DFT results

* the aqueous cleavage of the Si-O bond of Si(OSiH3)(CH3)2-OSiH3 (a cluster model of a low-k organosilicate) by HF with HCl, 3 further explicit waters, etchant at 1 mol/L, its parts already together, associative path: ωB97M-V/C-PCM//B3LYP-D4 (remark: this method missed its lab check) Gibbs energy barrier at 25 °C (largest rise from the reactants or any minimum reached first) 81.8 kJ/mol, log10 of the Eyring rate per bond in s⁻¹ (25 °C, 1 mol/L of preassociated etchant) -1.5
* breaking of the Zr-O bond by aqueous F⁻ in zirconium silicate modeled as the cluster Zr(OSiH3)2(OH)-OSiH3, with 3 extra explicit water molecules and 1 M etchant, route where the new group first attaches to the metal: ωB97M-V/SMD//B3LYP-D4 (remark: this method missed its lab check; the metal has fewer neighbors than in many solids, so may react far more easily than its film; the metal may hold too few waters; ωB97M-V's barriers on metals are below measured ones; forms with a further bridge, which can be much lower, were left out) Gibbs energy barrier at 25 °C (largest rise from the reactants or any minimum reached first) 53.4 kJ/mol, log10 of the Eyring rate per bond in s⁻¹ (25 °C, 1 mol/L of etchant) 3.4
* Si–O bond cleavage in Si(OH)3-OAs(OH)2 (a cluster model of As-doped oxide) by H2PO4⁻ in aqueous solution, 3 added explicit waters, c(etchant) = 1 mol/L, associative path instead of the lowest path located: LC-ωPBE-D3(BJ)/SMD//B3LYP-D4 (remark: this method missed its lab check) Gibbs energy barrier at 25 °C (largest rise from the reactants or any minimum reached first) 54.5 kJ/mol
* the aqueous cleavage of the Si-Si bond of SiH3-SiH3 (a cluster model of silicon) by water, 6 further explicit waters, in pure water, associative path: PBE0-D3(BJ)/SMD//B3LYP-D4 (remark: this method missed its lab check) Gibbs energy barrier at 25 °C (largest rise from the reactants or any minimum reached first) 115.3 kJ/mol, log10 of the Eyring rate per bond in s⁻¹ (25 °C, in pure water) -7.4
* aqueous oxidation of the Si-Sb bond of SiH2(OH)-SbH2 (a cluster model of antimony-doped silicon) by H2O2 with NH3, microsolvated with 3 more H2O, 1 mol/L etchant, pre-formed etchant complex, alternative route, oxidation in several steps: PBE0-D3(BJ)/SMD//B3LYP-D4 (remark: this method missed its lab check) Gibbs energy barrier at 25 °C (largest rise from the reactants or any minimum reached first) 52.3 kJ/mol
* the aqueous cleavage of the Si-N bond of Si(CH3)(NH2)2-NHSiH3 (a cluster model of SiCN) by H2PO4⁻, 3 further explicit waters, etchant at 1 mol/L, associative path: ωB97M-V/C-PCM//B3LYP-D4 (remark: this method missed its lab check; probably overstates the barrier, as another protonated group would leave first; ωB97M-V's Si-N barriers are far below those from measured etch rates) Gibbs energy barrier at 25 °C (largest rise from the reactants or any minimum reached first, even off the path) 41.2 kJ/mol, log10 of the Eyring rate per bond in s⁻¹ (25 °C, 1 mol/L of etchant) 5.6
* Si–N bond-breaking reaction in the etching of SiCN by aqueous OH⁻ with N(CH3)4⁺, modeled by the Si(CH2SiH3)(OH)2-NHSiH3 cluster, 3 additional explicit water molecules, 1 M preassociated etchant, associative pathway: ωB97M-V/C-PCM//B3LYP-D4 (remark: this method missed its lab check; ωB97M-V's Si-N barriers are far below those from measured etch rates) Gibbs energy barrier at 25 °C (largest rise from the reactants or any minimum reached first) 77.3 kJ/mol, log10 of the Eyring rate per bond in s⁻¹ (25 °C, 1 mol/L of preassociated etchant) -0.7
* Si–O bond cleavage in Si(OH)F2-OSiH3 (a cluster model of SiO2) by OH⁻ in aqueous solution, associative attack at 1 molar etchant, with 4 more water molecules included explicitly: PBE0-D3(BJ)/SMD//B3LYP-D4 (remark: this method missed its lab check) Gibbs energy barrier at 25 °C (largest rise from the reactants or any minimum reached first) 56.5 kJ/mol, log10 of the Eyring rate per bond in s⁻¹ (25 °C, 1 mol/L of etchant) 2.9
* Ge-H scission in the SiGe cluster model Ge(SiH3)3-H by HF in the presence of H3O⁺ in water, 3 more waters included explicitly, 1 mol dm⁻³ etchant with its components already associated, proceeds directly with no adduct: PBE0-D3(BJ)/SMD//B3LYP-D4 (remark: this method missed its lab check; ωB97M-V's barriers for Ge and SiGe are far above those from measured etch rates) Gibbs energy barrier at 25 °C (largest rise from the reactants or any minimum reached first) 141.4 kJ/mol, log10 of the Eyring rate per bond in s⁻¹ (25 °C, 1 mol/L of preassociated etchant) -12.0
* the aqueous cleavage of the Si-Si bond of SiF3-SiF3 (a cluster model of silicon) by HF2⁻, 3 further explicit waters, etchant at 1 mol/L, associative path: LC-ωPBE-D3(BJ)/SMD//B3LYP-D4 (remark: this method missed its lab check) Gibbs energy barrier at 25 °C (largest rise from the reactants or any minimum reached first) 57.5 kJ/mol, log10 of the Eyring rate per bond in s⁻¹ (25 °C, 1 mol/L of etchant) 2.7
* Si–C scission (cluster: Si(OH)3-CH3, model for: low-k SiCOH, etchant: aq. F⁻), associative attack at 1 molar etchant, with 6 more water molecules included explicitly: PBE0-D3(BJ)/SMD//B3LYP-D4 (remark: this method missed its lab check) Gibbs energy barrier at 25 °C (largest rise from the reactants or any minimum reached first) 149.6 kJ/mol, log10 of the Eyring rate per bond in s⁻¹ (25 °C, 1 mol/L of etchant) -13.4
* Si–O bond cleavage in Si(OH)2F-OSiH3 (a cluster model of SiO2) by H3PO4 in aqueous solution, associative attack at 1 molar etchant, with 4 more water molecules included explicitly: LC-ωPBE-D3(BJ)/SMD//B3LYP-D4 (remark: this method missed its lab check) Gibbs energy barrier at 25 °C (largest rise from the reactants or any minimum reached first) 61.5 kJ/mol, log10 of the Eyring rate per bond in s⁻¹ (25 °C, 1 mol/L of etchant) 2.0
* reaction GeH2(GeH3)-GeH3 + H2O (Ge-Ge cleavage, aqueous, Ge cluster model), adduct-free direct route in pure H₂O, 4 explicit waters in addition to the reactants: PBE0-D3(BJ)/SMD//B3LYP-D4 (remark: this method missed its lab check; ωB97M-V's barriers for Ge and SiGe are far above those from measured etch rates) Gibbs energy barrier at 25 °C (largest rise from the reactants or any minimum reached first) 165.8 kJ/mol, log10 of the Eyring rate per bond in s⁻¹ (25 °C, in pure water) -16.3
* scission of the silicon–oxygen bond of Si(OH)3-OC2H5, a cluster model of deposited SiO2, by HF in water, 3 added explicit waters, c(etchant) = 1 mol/L, associative path instead of the lowest path located: ωB97M-V/C-PCM//B3LYP-D4 (remark: this method missed its lab check) Gibbs energy barrier at 25 °C (largest rise from the reactants or any minimum reached first) 73.5 kJ/mol
* cleavage by HF of the Si–N bond of Si(SiH3)2(NH2)–NHSiH3, a silicon-rich silicon nitride cluster, in aqueous medium, 3 added explicit waters, c(etchant) = 1 mol/L, associative path instead of the lowest path located: r²SCAN-D4/SMD//B3LYP-D4 (remark: this method missed its lab check; rough, as a constrained structure stands in for a saddle; ωB97M-V's Si-N barriers are far below those from measured etch rates) Gibbs energy barrier at 25 °C (largest rise from the reactants or any minimum reached first) 68.8 kJ/mol
* the aqueous cleavage of the Si-Si bond of SiH-Si at a corner of a ten-atom cage cut from silicon and capped with H, as on a (111) face (a cluster model of silicon) by water (helped by H3PO4), 3 further explicit waters, etchant at 1 mol/L, associative path: PBE0-D3(BJ)/SMD//B3LYP-D4 (remark: this method missed its lab check) Gibbs energy barrier at 25 °C (largest rise from the reactants or any minimum reached first) 160.5 kJ/mol, log10 of the Eyring rate per bond in s⁻¹ (25 °C, 1 mol/L of etchant) -15.3
* the aqueous cleavage of the Si-O bond of SiH3-OSiH3 (a cluster model of hydrogen silsesquioxane) by OH⁻, 3 further explicit waters, etchant at 1 mol/L, associative path: ωB97M-V/C-PCM//B3LYP-D4 (remark: this method missed its lab check) Gibbs energy barrier at 25 °C (largest rise from the reactants or any minimum reached first) 30.6 kJ/mol, log10 of the Eyring rate per bond in s⁻¹ (25 °C, 1 mol/L of etchant) 7.4
* the aqueous cleavage of the In-O bond of In(OH)2(H2O)-OSi(OH)3 (a cluster model of a silicate of In) by HCl, 3 further explicit waters, etchant at 1 mol/L, its parts already together, a path on which the metal first binds the new group: ωB97M-V/C-PCM//B3LYP-D4 (remark: this method missed its lab check; the metal has fewer neighbors than in many solids, so may react far more easily than its film; the metal may hold too few waters; ωB97M-V's barriers on metals are below measured ones; forms with a further bridge, which can be much lower, were left out) Gibbs energy barrier at 25 °C (largest rise from the reactants or any minimum reached first) 29.1 kJ/mol, log10 of the Eyring rate per bond in s⁻¹ (25 °C, 1 mol/L of preassociated etchant) 7.7
* Si–Ge bond-breaking reaction in the etching of SiGe by aqueous OH⁻ with N(CH3)4⁺, modeled by the SiH(OH)2-GeH3 cluster, 3 additional explicit water molecules, 1 M preassociated etchant, associative pathway: ωB97M-V/SMD//B3LYP-D4 (remark: this method missed its lab check; ωB97M-V's barriers for Ge and SiGe are far above those from measured etch rates) Gibbs energy barrier at 25 °C (largest rise from the reactants or any minimum reached first) 44.8 kJ/mol, log10 of the Eyring rate per bond in s⁻¹ (25 °C, 1 mol/L of preassociated etchant) 5.0
* aqueous reaction of H3PO4 with WO2(OH)-NHWO2OH (a model cluster for the oxidised surface of tungsten nitride) that breaks the W–N bond, pathway other than the lowest located, new ligand first coordinates at the metal center, 3 additional waters treated explicitly, 1 molar etchant: ωB97M-V/C-PCM//B3LYP-D4 (remark: this method missed its lab check; the metal has fewer neighbors than in many solids, so may react far more easily than its film; the metal may hold too few waters; ωB97M-V's barriers on metals are below measured ones; forms with a further bridge, which can be much lower, were left out) Gibbs energy barrier at 25 °C (largest rise from the reactants or any minimum reached first) 51.5 kJ/mol
* F⁻-induced Hf–O bond scission in the HfO2 model cluster HfF3-OHf(OH)3 in water, with 3 extra explicit water molecules and 1 M etchant, route where the new group first attaches to the metal: r²SCAN-D4/SMD//B3LYP-D4 (remark: this method missed its lab check; the metal has fewer neighbors than in many solids, so may react far more easily than its film; the metal may hold too few waters; ωB97M-V's barriers on metals are below measured ones; forms with a further bridge, which can be much lower, were left out) Gibbs energy barrier at 25 °C (largest rise from the reactants or any minimum reached first) 67.5 kJ/mol, log10 of the Eyring rate per bond in s⁻¹ (25 °C, 1 mol/L of etchant) 1.0
* the aqueous cleavage of the Si-Si bond of Si(OH)3-Si(OH)3 (a cluster model of silicon) by OH⁻, 3 further explicit waters, etchant at 1 mol/L, associative path: LC-ωPBE-D3(BJ)/SMD//B3LYP-D4 (remark: this method missed its lab check; B3LYP-D4 and ωB97M-V disagree, so the saddle may be misplaced) Gibbs energy barrier at 25 °C (largest rise from the reactants or any minimum reached first) 65.6 kJ/mol, log10 of the Eyring rate per bond in s⁻¹ (25 °C, 1 mol/L of etchant) 1.3
* Si-O bond-breaking step in wet etching of Al silicate by aqueous H3PO4 (cluster model SiF3-OAl(OH)2(H2O)), associative attack at 1 molar etchant, with 3 more water molecules included explicitly: PBE0-D3(BJ)/SMD//B3LYP-D4 (remark: this method missed its lab check; the metal has fewer neighbors than in many solids, so may react far more easily than its film; the metal may hold too few waters; forms with a further bridge, which can be much lower, were left out) Gibbs energy barrier at 25 °C (largest rise from the reactants or any minimum reached first) 43.3 kJ/mol, log10 of the Eyring rate per bond in s⁻¹ (25 °C, 1 mol/L of etchant) 5.2
* the aqueous cleavage of the Ge-Si bond of Ge(OH)-Si at a corner of a ten-atom cage cut from silicon and capped with H, as on a (111) face, with Si elsewhere (a cluster model of SiGe) by HF, 3 further explicit waters, etchant at 1 mol/L, direct path with no adduct: PBE0-D3(BJ)/SMD//B3LYP-D4 (remark: this method missed its lab check; ωB97M-V's barriers for Ge and SiGe are far above those from measured etch rates) Gibbs energy barrier at 25 °C (largest rise from the reactants or any minimum reached first) 154.3 kJ/mol, log10 of the Eyring rate per bond in s⁻¹ (25 °C, 1 mol/L of etchant) -14.2
* aqueous-phase reaction of HF and H3O⁺ with the Si cluster model SiH(SiH3)(OH)-SiH3 that breaks the Si–Si bond, 3 additional explicit water molecules, 1 M preassociated etchant, associative pathway: ωB97M-V/C-PCM//B3LYP-D4 (remark: this method missed its lab check) Gibbs energy barrier at 25 °C (largest rise from the reactants or any minimum reached first) 132.3 kJ/mol, log10 of the Eyring rate per bond in s⁻¹ (25 °C, 1 mol/L of preassociated etchant) -10.4
* aqueous cleavage of the Si-Ge bond of Si(OH)-Ge at a corner of a ten-atom cage cut from silicon and capped with H, as on a (111) face, with Si elsewhere (a cluster model of SiGe) by OH⁻, reactants plus 3 explicit H2O, etchant conc. 1 M, direct non-adduct route: r²SCAN-D4/SMD//B3LYP-D4 (remark: this method missed its lab check; ωB97M-V's barriers for Ge and SiGe are far above those from measured etch rates) Gibbs energy barrier at 25 °C (largest rise from the reactants or any minimum reached first) 64.0 kJ/mol, log10 of the Eyring rate per bond in s⁻¹ (25 °C, 1 mol/L of etchant) 1.6
* the aqueous cleavage of the Si-Ge bond of Si(OH)3-Ge(GeH3)3 (a cluster model of SiGe) by HF2⁻, 3 further explicit waters, etchant at 1 mol/L, associative path: PBE0-D3(BJ)/SMD//B3LYP-D4 (remark: this method missed its lab check; ωB97M-V's barriers for Ge and SiGe are far above those from measured etch rates) Gibbs energy barrier at 25 °C (largest rise from the reactants or any minimum reached first) 57.5 kJ/mol, log10 of the Eyring rate per bond in s⁻¹ (25 °C, 1 mol/L of etchant) 2.7
* F⁻ attack with NH4⁺ on the Ge-Ge bond of GeH2(OH)-GeH3 in aqueous solution (germanium cluster model), 3 additional explicit water molecules, 1 M preassociated etchant, associative pathway: ωB97M-V/C-PCM//B3LYP-D4 (remark: this method missed its lab check; ωB97M-V's barriers for Ge and SiGe are far above those from measured etch rates) Gibbs energy barrier at 25 °C (largest rise from the reactants or any minimum reached first) 118.6 kJ/mol, log10 of the Eyring rate per bond in s⁻¹ (25 °C, 1 mol/L of preassociated etchant) -8.0
* the aqueous oxidation of the Ge-Ge bond of Ge(OH)2-Ge on an edge of a ten-atom cage cut from germanium and capped with H, as on a (100) face (a cluster model of germanium) by H2O2, 3 further explicit waters, etchant at 1 mol/L, an alternative to the lowest path found, multistep oxidation: LC-ωPBE-D3(BJ)/SMD//B3LYP-D4 (remark: this method missed its lab check; ωB97M-V's barriers for Ge and SiGe are far above those from measured etch rates) Gibbs energy barrier at 25 °C (largest rise from the reactants or any minimum reached first) 168.6 kJ/mol
* Hf–O bond cleavage by HCl in the hafnium silicate cluster model Hf(OH)3-OSi(OH)3 in aqueous solution, reactants plus 3 explicit H2O, preformed etchant complex conc. 1 M, incoming group attaches to the metal first: ωB97M-V/C-PCM//B3LYP-D4 (remark: this method missed its lab check; the metal has fewer neighbors than in many solids, so may react far more easily than its film; the metal may hold too few waters; ωB97M-V's barriers on metals are below measured ones; forms with a further bridge, which can be much lower, were left out) Gibbs energy barrier at 25 °C (largest rise from the reactants or any minimum reached first) 64.9 kJ/mol, log10 of the Eyring rate per bond in s⁻¹ (25 °C, 1 mol/L of preassociated etchant) 1.4
* Si–O bond-breaking reaction of the SiO2 model cluster Si(OSiH3)(OH)2-OH with HF and HCl in water, 3 extra explicit water molecules, etchant 1 M with components pre-complexed, second non-lowest alternative, associative route: PBE0-D3(BJ)/SMD//B3LYP-D4 (remark: this method missed its lab check) Gibbs energy barrier at 25 °C (largest rise from the reactants or any minimum reached first) 61.5 kJ/mol
* the aqueous oxidation of the Si-Si bond of Si(SiH3)F2-SiH3 (a cluster model of silicon) by HO2⁻, 2 further explicit waters, etchant at 1 mol/L, an alternative to the lowest path found, multistep oxidation: ωB97M-V/C-PCM//B3LYP-D4 (remark: this method missed its lab check; rough, as a constrained structure stands in for a saddle) Gibbs energy barrier at 25 °C (largest rise from the reactants or any minimum reached first) 35.6 kJ/mol